| Formula | Symmetry | Case | Method | Remark | Result |
|---|---|---|---|---|---|
| surface-bound CH3O on the (100) facet of iridium | - | slab cell with a surface area of 1.19 nm² | r2SCAN+rVV10//rev-vdW-DF2 | - | Ē_f per adsorbate (θ = 0.8 nm⁻², zero of energy: CH4(g), H2O(g), H2(g)) 0.53 eV; Ē_f per adsorbate (θ = 2.5 nm⁻², zero of energy: CH4(g), H2O(g), H2(g)) 0.54 eV; Ē_f per adsorbate (θ = 4.2 nm⁻², zero of energy: CH4(g), H2O(g), H2(g)) 0.57 eV; Ē_f per adsorbate (θ = 5.0 nm⁻², zero of energy: CH4(g), H2O(g), H2(g)) 0.60 eV; Ē_f per adsorbate (θ = 6.7 nm⁻², zero of energy: CH4(g), H2O(g), H2(g)) 0.64 eV; Ē_f per adsorbate (θ = 7.6 nm⁻², zero of energy: CH4(g), H2O(g), H2(g)) 0.76 eV |
| the gas-phase ligand exchange VCl4 + SiH2I2 → VCl3I + SiH2ClI | - | - | PBE0-D3(BJ)//ωB97X-D3(BJ) | not checked against measurements | ΔH‡(298 K) relative to separated reactants on the doublet surface 80.2 kJ mol⁻¹ |
| amorphous In-Zn oxide (In:Zn = 1:1) | - | Zn atom (bonded to 4 O; 1.99 Å from the defect) at an O vacancy (charge +2; the missing O was bonded to 1 In and 2 Zn; nearest metals Zn at 2.0 Å, Zn at 2.1 Å, In at 2.2 Å, Zn at 3.4 Å and Zn at 3.6 Å) | DFT-r2SCAN | such values missed their lab check; a learned potential made the glass | ⁶⁷Zn quadrupole coupling C_Q (eQV_zz/h) 13.3 MHz; asymmetry parameter η of the electric field gradient tensor 0.51 |
| fluorinated wurtzite ZnO(0001), with 5.6 bridging F per nm² | - | surface Zn atom (bonded to 3 O, and to Cl of the adsorbate; 1.1 Å below the adsorbate-free surface's top heavy atom; one of 3 alike) beside reacted SiMe3Cl (split into C3H9FSi (with F from the slab, with no bond to the surface) and Cl (on Zn)), adsorption density 0.92 nm⁻² | r2SCAN ΔSCF on r2SCAN+rVV10 geometries | its lab check passed, but had no case like this; the slab has an unscreened polarization field; the slab's own field lowers the top's lines by roughly 0.2 eV against the substrate's; its calibration, in a metal, may not carry over; other products may be lower | Zn 2p3/2 core ionization energy (relative to the vacuum level of the surface with no adsorbate, calibrated using one experimental peak) 1027.30 eV |
| short-circuited Pt(111)/Hf0.5Zr0.5O2(111)/Pt(111) capacitor with the film in the ferroelectric Pca2_1 phase | - | 6 cation planes thick, ordered alloy, fcc Pt strained to fit the film, abrupt single-domain model, polarization counted from cubic fluorite, with La in place of all the outermost cations and 1/2 O removed for each outermost cation at its top interface, at the bottom electrode | PBEsol on r2SCAN+rVV10 geometries | the same calculation in r2SCAN+rVV10 missed its lab check; an electrode reconstructed; includes any change in the interface's bonding | ferroelectric modulation of the electron barrier height (polarisation away from minus towards the electrode) 0.10 eV |
| amorphous In2O3 | - | O atom (bonded to 3 In at 2.09 to 2.16 Å) (the higher in coupling of 2 such), defect-free, quenched sample 7 | LAK on r2SCAN geometries | such values missed their lab check; a learned potential made the glass | C_Q (e²qQ/h) of ¹⁷O 6.12 MHz |
| Pd_5 cluster supported on bare rutile TiO2(110) | - | unreacted on the surface | DFT-PBEsol | the same calculation in r2SCAN+rVV10 missed its lab check; depends on the slab's thickness | flat-lying to heaped or upright conversion energy -1.00 eV |
| Sc in place of one Ni atom 1.4 Å below the Al-terminated NiAl(100) surface | - | - | rev-vdW-DF2 | this method missed its lab check on pure metals; metastable, as a structure with a displaced host atom lies lower | energy change on moving the impurity to this site from an equivalent site 4.3 Å below the surface -0.79 eV |
| 4H-SiC | P6_3mc | Zn on the Si site (Zn_Si), hexagonal (h) Si lattice site, total magnetic moment 2 μB in charge state 0 and 1 μB in charge state -1, metastable form for charges 0 and -1 | HISS | the spin is unsure; from an extrapolated curve; such barriers missed their lab check, and real ones can be far lower | classical barrier to hole trapping by the defect in charge state -1, from configuration-coordinate curves 0.23 eV |
| hydroxylated monoclinic HfO2(-111) with 2.3 terminal and 2.3 bridging OH/nm² | - | reaction O-H* + VOCl3 → O-VOCl2* + HCl (first ligand exchange), in-plane supercell area 1.31 nm² | r2SCAN+rVV10 | not checked against measurements | adsorption energy prior to reaction, negative for binding -1.70 eV; E(separated products) − E(separated reactants) -1.08 eV; energy change from the separated reactants to the separated products, at the energetically preferred site found -1.89 eV |
| Y_1 on Ru(10-10) | - | - | transition-state theory on PBEsol | the same calculation in r2SCAN+rVV10 missed its lab check on barriers | jump rate per path along the easiest diffusion direction at 25 °C 1.2e+10 s⁻¹; jump rate per path along the easiest diffusion direction at 100 °C 2.9e+10 s⁻¹ |
| amorphous In-Ga-Zn-O (In:Ga:Zn = 3:2:1) | - | O atom (bonded to 3 Ga; 2.90 Å from the defect) at an O vacancy holding one H (charge -1; as H on metal; the missing O was bonded to 2 In and 2 Ga; nearest metals Ga at 1.6 Å, In at 2.1 Å, Ga at 2.2 Å, In at 2.8 Å and Zn at 3.4 Å) | DFT-r2SCAN | not checked against measurements; a learned potential made the glass; it may ionize in a larger cell; metals trap two of the electrons, and in HSE06 such forms are almost never as stable as charge +1; without the cell's charged background, about 0.2 eV higher per unit of positive charge; with the core hole its sign may differ | initial-state O 1s binding energy relative to the average for oxygen in the defect-free film 0.23 eV; change in the atom's initial-state O 1s binding energy on introducing the defect -0.20 eV |
| a-In-Ga-O (cation ratio In:Ga = 3:1) | - | O atom (bonded to 3 In and 1 Ga at 1.86 to 2.50 Å), defect-free, melt-quenched sample 7 | r2SCAN with semicore states | such values missed their lab check; a learned potential made the glass; the sign means little, as η is near 1 | C_Q (e²qQ/h) of ¹⁷O -3.11 MHz |
| RuTi | Pm-3m | Fe diffusing by the vacancy mechanism, substitutional on the Ru site, paired with V_Ru | DFT-r2SCAN | this method missed its lab check; an upper bound | activation energy of diffusion at a fixed vacancy concentration 4.22 eV |
| a-Ga-Zn-O (cation ratio Ga:Zn = 1:5) | - | O atom (bonded to 4 Zn at 1.93 to 2.08 Å), defect-free, melt-quenched sample 4 | LAK on r2SCAN geometries | such values missed their lab check; a learned potential made the glass | C_Q (e²qQ/h) of ¹⁷O 3.51 MHz |
| BAs (F-43m) with Be on 3.12% of the B sites (1.1×10²¹ cm⁻³) | - | periodic array of neutral dopants, at the undoped r2SCAN lattice, no spin-orbit coupling | LAK on r2SCAN geometries | not checked against measurements | VBM position above EF 0.371 eV; EC − EF 2.025 eV |